Calculated properties

monoclinic Ba4SnGeO8 in Pm by GAM (remark: doubtful: it includes the strain energy of another functional's geometry) => energy of mixing from Ba2GeO4 and Ba2SnO4 in the Ama2 structure 5.556 meV/atom